DFT results

| crystal | symmetry | theory | remark | net spin moment [Bohr magnetons per atom] |
|---|---|---|---|---|
| Y3O2 | Immm | r²SCAN | - | 0.0 |
| Cs2MgSnSe4 | I-42m | r2SCAN+rVV10 | - | 0.0 |
| Sc4ZrN5 | Immm | r²SCAN | - | 0.0 |
| HgBeTe2 | Pna21 | r2SCAN+rVV10 | - | 0.0 |
| ScAu2Zn | Fm-3m | r²SCAN | - | 0.0 |
| ordered HfGe0.5Si0.5 | Pmma | r²SCAN | - | 0.0 |
| MnFe3SiTe2Cl2 | P3m1 | r²SCAN | the magnetic order is undecided | 0.2 |
| LaCu2O4 | C2/c | r2SCAN+U+rVV10 | the magnetic order is undecided | 0.1 |
| MnIr2Be | Fm-3m | r²SCAN | - | 0.0 |
| RhBi2 | Pa-3 | r2SCAN+rVV10 | - | 0.0 |
| TaNi4Pb | P4/nmm | r²SCAN | - | 0.0 |
| NaLiRh5CuAu4In20 | Cm | r²SCAN | - | 0.0 |
| Mg2Os3Si | P63/mmc | r²SCAN | - | 0.0 |
| HgCd2O2(OH)Cl | C2/m | r2SCAN+rVV10 | - | 0.0 |
| Ca8AuTa15O48 | P1 | r2SCANh | - | 0.0 |
| CaAg7BeAl7Te16 | P2 | HSEsol | - | 0.0 |
| GaGe2Si15Te2 | C2/m | r2SCAN+D4 | - | 0.0 |
| Na2MoO3 | P-1 | r2SCAN+U | - | 0.0 |
| Co3Bi2S2 | I213 | r2SCAN+rVV10 | - | 0.4 |
| ThNiCu | Pnma | GGA-PBEsol | - | 0.0 |
| Al2O3 | C2/c | r²SCAN | - | 0.0 |
| ordered Hg0.5Cd0.25Zn0.25S | P2221 | r²SCAN | - | 0.0 |
| Sr2Ca3V3O13 | P-1 | r2SCAN+U | - | 0.0 |
| Sr3As8Te3 | Pmn21 | r2SCAN+rVV10 | - | 0.0 |